1. half-Heusler GdPdBi, 600 K: r2SCAN+rVV10 50% thermal conductivity accumulation frequency at 100 nm grain size 62 cm⁻¹, 90% thermal conductivity accumulation frequency at 100 nm grain size 113 cm⁻¹